First-principles data

TaZrSi2 in R-3m, +2% isotropic strain within the (0001) plane; DFT-PBEsol; out-of-plane strain normal to (0001): -3.110 %
MgZnSe2 in P3m1, +2.4% isotropic strain within the (0001) plane; DFT-PBE; out-of-plane strain normal to (0001): -1.713 %